{"compound": "Au3Sn2Si3P6", "space_group": "I-43m", "system": "(111) surface", "method": "r²SCAN", "remark": "may be polar", "specific surface energy [J m⁻²]": 0.81}
{"compound": "AgCu5O3", "space_group": "No. 164", "system": "(0001) facet", "method": "r²SCAN", "specific surface energy [J m⁻²]": 0.44}
{"compound": "Pt3Ga2", "space_group": "No. 148", "system": "(10-17) facet", "method": "PBEsol", "specific surface energy [J m⁻²]": 1.44}
{"compound": "K2Na2ZnAs2", "space_group": "No. 166", "system": "(10-11) facet", "method": "r2SCAN+rVV10", "specific surface energy [J m⁻²]": 0.26}